## reaction RhCp(CO)2* → RhCp(CO)* + CO* on Rh(211) precovered with 1.7 (Cp) per nm², 1.78 nm² of surface per periodic cell
rev-vdW-DF2 results
remark: the layer rearranges into a higher form than its reference, and a lower one may exist; the search may have missed a lower arrangement of the layer
Rh-C distance in the transition state (breaking bond): 2.35 Å
magnitude of the transition state's imaginary frequency (rigid slab): 142 cm-1
net Bader charge on the adsorbate in the transition state: -0.48 e
zero-point correction to the forward barrier: 0.03 eV